Task: estimate the r2SCAN+rVV10 result for Cs₃Ag₂PbCl₉ (space group P3̄m1).
Answer: Ag 4d partial density of states at the Fermi level per eV per Ag atom 0.75, Pb 6s partial density of states at the Fermi level per eV per Pb atom 0.20, Pb 6p partial density of states at the Fermi level per eV per Pb atom 0.069 and Cl 3p partial density of states at the Fermi level per eV per Cl atom 0.29

Q: What does DFT-r2SCAN give for TbB4 (space group P4/mbm)?
A: The Tb 5d partial density of states at the Fermi level per eV per Tb atom is 0.21 and the B 2p partial density of states at the Fermi level per eV per B atom is 0.054.

Task: estimate the DFT-r2SCAN result for NiCu₂Au (space group I4/mmm).
Answer: Ni 3d partial density of states at the Fermi level per eV per Ni atom 0.98, Cu 3d partial density of states at the Fermi level per eV per Cu atom 0.14 and Au 5d partial density of states at the Fermi level per eV per Au atom 0.12

Q: What does DFT-r2SCAN give for Y₁₂Co₆Ge (space group Im3̄)?
A: The Y 4d partial density of states at the Fermi level per eV per Y atom is 0.47, the Co 3d partial density of states at the Fermi level per eV per Co atom is 0.41, the Ge 4s partial density of states at the Fermi level per eV per Ge atom is 0.004 and the Ge 4p partial density of states at the Fermi level per eV per Ge atom is 0.097.

Q: What does r2SCAN+rVV10 give for TiSe₂ (space group P6₃mc)?
A: The Ti 3d partial density of states at the Fermi level per eV per Ti atom is 0.43 and the Se 4p partial density of states at the Fermi level per eV per Se atom is 0.067.

Q: What does DFT-r2SCAN give for ZrNiZn₅ (space group P4/mmm)?
A: The Zr 4d partial density of states at the Fermi level per eV per Zr atom is 1.07, the Ni 3d partial density of states at the Fermi level per eV per Ni atom is 0.37 and the Zn 3d partial density of states at the Fermi level per eV per Zn atom is 0.009.

Q: What does DFT-r2SCAN give for Pd₃Se (space group Cmcm)?
A: The Pd 4d partial density of states at the Fermi level per eV per Pd atom is 0.23 and the Se 4p partial density of states at the Fermi level per eV per Se atom is 0.22.

Task: estimate the DFT-r2SCAN result for Y₂NiCu₃Al₄ (space group P4̄m2).
Answer: Y 4d partial density of states at the Fermi level per eV per Y atom 0.92, Ni 3d partial density of states at the Fermi level per eV per Ni atom 0.66, Cu 3d partial density of states at the Fermi level per eV per Cu atom 0.11 and Al 3p partial density of states at the Fermi level per eV per Al atom 0.45

Task: estimate the DFT-r2SCAN result for filled skutterudite PrOs₄Sb₁₂.
Answer: Pr 5d partial density of states at the Fermi level per eV per Pr atom 0.16, Os 5d partial density of states at the Fermi level per eV per Os atom 0.88, Sb 5s partial density of states at the Fermi level per eV per Sb atom 0.012 and Sb 5p partial density of states at the Fermi level per eV per Sb atom 0.46

Q: What does DFT-r2SCAN give for Sr₂NiPd₂ (space group Immm)?
A: The Sr 4d partial density of states at the Fermi level per eV per Sr atom is 0.24, the Ni 3d partial density of states at the Fermi level per eV per Ni atom is 0.82 and the Pd 4d partial density of states at the Fermi level per eV per Pd atom is 0.16.

Q: What does DFT-r2SCAN give for YTa₆C₃S₆ (space group C2/m)?
A: The Y 4d partial density of states at the Fermi level per eV per Y atom is 0.25, the Ta 5d partial density of states at the Fermi level per eV per Ta atom is 0.44, the C 2p partial density of states at the Fermi level per eV per C atom is 0.050 and the S 3p partial density of states at the Fermi level per eV per S atom is 0.090.

Task: estimate the DFT-r2SCAN result for Ti₂V₂Al (space group I4/mmm).
Answer: Ti 3d partial density of states at the Fermi level per eV per Ti atom 0.91, V 3d partial density of states at the Fermi level per eV per V atom 0.89 and Al 3p partial density of states at the Fermi level per eV per Al atom 0.22